formula & symmetry & case & theory & DOS within ~0.2 eV of EF [states/eV per atom] \\
\hline
Ga3PAsSb & P3m1, no. 156 & - & PBE+D3 & 0.034 \\
IrCuAl2 & P4/mmm, no. 123 & -1% (100) biaxial strain & GGA-PBEsol & 0.290 \\